Computed values

We ran r2SCAN on the N_As defect in zinc blende gallium arsenide (q = 0, point group Td) and found that its ⟨d(N–Ga)⟩ (defect N, 4 neighbors, 64-site cell, 1 k-point) is 2.084 Å and its total spin moment m_spin is 0 μ_B.